Calculated properties

| Crystal | Space group | System | Method | Remark | Result |
|---|---|---|---|---|---|
| Se replacing a dangling-bond N atom whose back-bonds go to two Al and one Ga, near an interface of SiO2 on polar Al0.25Ga0.75N | - | 1.0 Å into the Al0.25Ga0.75N from its (000-1) nitrogen-face interface with SiO2 (interface 2) | r2SCAN | one site in one model; shallow levels aren't counted | stable charge across the gap of Al0.25Ga0.75N 0.00 e |
| one Zr adatom at the A step of Ni(111), the step with a square microfacet | - | - | transition-state theory on RPBE | the same calculation in r2SCAN+rVV10 missed its lab check on barriers | rate per path of hopping on the terrace (25 °C) 6.7e+10 s⁻¹ |
| gaseous Mo(SiMe3)F5 | - | name: pentafluoro(trimethylsilyl)molybdenum | G0W0@ωB97X-D3(BJ)//ωB97X-D3(BJ) | not checked against measurements | binding energy of occupied level 19 (counted from the highest, with levels of like energy grouped) 36.5 eV |
| osmium | P63/mmc | free-standing (0001) slab, 0.65 nm thick,, slab of 3 atomic layers, ordered O adlayer (7.7 atoms/nm²) on the top surface | RPBE on rescaled r2SCAN geometries | this method missed its lab check on elements' work functions | work function (mean of the top and bottom faces) 5.22 eV |
| aminated (001) surface of monoclinic HfO2, with 3.8 bridging NH2 and 3.8 bridging OH per nm² | - | etch step *Hf + *OH + HF(g) + H2O(g) → *Hf-F + H2O(g) + H2O(g) (HF turning OH into H2O, with H2O as the proton's relay), in-plane supercell area: 1.06 nm2 | ωB97M-V//r2SCAN+rVV10 | not checked against measurements; a barrierless path may exist; a higher saddle may lie on the way; other bonds change too; the path doesn't form the gaseous product; the surface is metastable, as it has a lower form | overall barrier (largest rise from any state to a later one, desorption included) 1.63 eV |
| (NH2 + H)/Si(100)-(2×1) with one pair on every dimer and all pairs oriented alike along the row | - | band of the N-H stretch of NH bonded to Hf and Si (one mode per cell) at the reacting site after the step N-H* + Hf(NEtMe)4 → N-Hf(NEtMe)3* + HNEtMe, slab model with a cell area of 1.2 nm² | PBEsol | the product may have lower forms | harmonic wavenumber 3395 cm-1 |
| W(CO)6 on fluorinated cubic bixbyite Y2O3(111) with F_br at 3.1 nm⁻² | - | not dissociated, surface concentration 0.52E14 cm-2 | HSE06-D3//r2SCAN+rVV10 | not checked against measurements | adsorption energy (negative if bound) -1.38 eV |
| nickel monosilicide | Pnma | random substitution of silicon by chlorine, c = 3.1/100 per lattice site, or 6% relative to Si sites only, static ions, directional average | r2SCAN + Kubo-Greenwood on PBEsol geometries | - | residual resistivity 84.7 μΩ cm; residual resistivity per defect concentration 27 μΩ cm per % of sites |
| amorphous oxide of Ga and Zn in the atomic ratio 2:1 | - | H atom (neighbours Ga at 1.55 Å (which has 3 O); nearest O at 2.68 and 2.72 Å) at interstitial H (charge -1; as H on metal; nearest metals Ga at 1.6 Å, Ga at 3.3 Å, Ga at 3.4 Å, Ga at 3.5 Å and Ga at 3.5 Å) | LAK on r2SCAN geometries | such values missed their lab check, which had only other elements; a learned potential made the glass; usually not the lowest form at this charge | quadrupole coupling C_Q of ²H 0.079 MHz; field-gradient asymmetry η 0.02 |
| bare (110) surface of GaP | - | etch step *GaCl + Cl2(g) → *GaCl-Cl + Cl (on 1 P), where Cl is shared with Ga (Cl2 splitting its Cl-Cl bond; once the site has reacted with 1 Cl2), lateral cell size: 1.25 nm² | RPBE//r2SCAN+rVV10 | not checked against measurements | adsorption energy before reaction (negative if bound) -0.02 eV; reaction energy (from the separated reactants to the product) -1.24 eV |
| CuAu-type In0.5Ga0.5As | - | Ir atom occupying a Ga lattice site, ordered alloy, lowest-energy configuration for each charge state | DD-r2SCAN | not checked against measurements | relaxation volume (charge +1, Fermi level at the valence band top) -2.0 Å³; relaxation volume (charge +1, Fermi level at the conduction band bottom) 13.9 Å³; slope of the formation energy with tensile biaxial strain in the (001) plane (charge +1, Fermi level at the valence band top) -54 meV/%; slope of the formation energy with tensile strain under uniaxial stress along [100] of the tetragonal cell (charge +1, Fermi level at the valence band top, minimum over orientations) -58 meV/%; slope of the formation energy with tensile strain under uniaxial stress along [100] of the tetragonal cell (charge +1, Fermi level at the valence band top, maximum over orientations) 4 meV/% |
| amorphous In2O3 | - | O atom (bonded to 3 In at 2.05 to 2.10 Å), defect-free, quenched sample 5 | LAK on r2SCAN geometries | such values missed their lab check; a learned potential made the glass; the sign means little, as η is near 1 | quadrupole coupling C_Q of ¹⁷O -2.99 MHz |
| gas-phase dissociation ScCl2(NHtBu) → ScCl2 + NHtBu | - | - | PBE0-D3(BJ)//ωB97X-D3(BJ) | not checked against measurements | bond dissociation energy at 0 K 4.17 eV |
| GaAl3P4 | P-43m | interstitial Mg, an ordered alloy | HSE06 | a lower state may be missing; this method missed its lab check | transition level above valence band (+2/0) 1.80 eV; transition level below conduction band (+2/0) 0.51 eV |
| a shorted capacitor of polar (Pca21) Hf0.5Zr0.5O2 (001) between W(110) electrodes | - | 8 cation planes thick, ordered alloy, bcc W strained to fit the film, abrupt single-domain model, polarization counted from cubic fluorite, with Pt in place of the metal of the electrode's first plane at its top interface, at the bottom electrode | PBEsol on r2SCAN+rVV10 geometries | the same calculation in r2SCAN+rVV10 missed its lab check; an electrode reconstructed; includes any change in the interface's bonding | change in the electron barrier on polarization switching (pointing away from the electrode minus toward it) -0.29 eV |
| clean Ru(10-10) | - | ordered monolayer of the amine C12H27N (R-NH2 → RNH2*, R = dodecyl), 3.49 molecules per square nanometre, with 2 in the computational cell | BEEF-vdW on rev-vdW-DF2 geometries | this kind of calculation missed its lab check; such changes were mostly too negative | change in work function on coating -2.27 eV |